Computed values

* rhombohedral ordered Zn$_{0.25}$Cd$_{0.75}$O$_{2}$ (R$\bar{3}$): PBEsol longitudinal speed of sound in a polycrystal 5.414 km/s, transverse speed of sound in a polycrystal 2.604 km/s, elastic Debye temperature 384.7 K
* orthorhombic ordered Ga$_{0.5}$Al$_{0.5}$As$_{0.75}$P$_{0.25}$ (Fmm2): r2SCAN energy of formation -0.56 eV per atom
* Ca3Mg2Cu2P4 (P-3m1): optPBE-vdW volume 20.1 Å³ per atom
* trigonal SnTe$_{2}$ (tin telluride) (P$\bar{3}$m1): SCAN+rVV10 (remark: doubtful: it relaxed to a cell whose proportions differ from the given one's by over 8%) density of states within about 0.2 eV of the Fermi level 0.525 states/eV per atom, mean Fermi velocity 9.707 10⁵ m/s
* monoclinic WTlOBr$_{4}$ (C2/m), +0.8% biaxial strain in the (100) plane: r2SCAN+rVV10 volume 26.1 Å³ per atom
* orthorhombic Li$_{2}$ZnI$_{4}$ (lithium zinc iodide) (Cmmm): optB88-vdW energy of formation -1.23 eV per atom
* orthorhombic ordered Mg$_{0.5}$Zn$_{0.5}$ZrBi (Imma): r2SCAN volume 23.7 Å³ per atom
* rhombohedral Zn$_{5}$Pb intermetallic (R32), on the lattice of Ni5Pb: r2SCAN (remark: without LO-TO splitting) top optical phonon 284 cm⁻¹
* orthorhombic Al$_{2}$NP (Pmn2$_{1}$): HISS calculated smallest direct gap 1.579 eV
* monoclinic ordered Sc$_{2}$P$_{0.5}$As$_{0.5}$Bi (P2/m): r2SCAN+SOC density of states within about 0.2 eV of the Fermi level 0.250 states/eV per atom
* SiH3I (Pmn21), at 4.5 GPa: LDA calculated smallest direct gap 1.551 eV
* tetragonal MoPtAl$_{2}$ intermetallic (P4/mmm): r2SCAN volume 14.6 Å³ per atom
* InAu2Bi (Pm), at 2 GPa: r2SCAN density of states within about 0.2 eV of the Fermi level 0.375 states/eV per atom, mean Fermi velocity 9.779 10⁵ m/s
* rhombohedral Ga$_{2}$AlB$_{2}$As$_{5}$ (R3m): HSE06 energy of formation -0.15 eV per atom
* orthorhombic Ta2MnVPt4 (Cmmm): PBEsol density of states within about 0.4 eV of the Fermi level 0.705 states/eV per atom, spin polarisation near the Fermi level 2.38 %, shear modulus (Hill average) 133.2 GPa, Young's modulus (Hill average) 341.4 GPa, highest zone-centre vibration of the computed cell 256.6 cm⁻¹, largest spin moment on one atom 2.706 μB
* trigonal ordered ZrS$_{1.5}$Te$_{0.5}$ (P3m1), -1% biaxial strain in the (0001) plane: rVV10 volume 24.7 Å³ per atom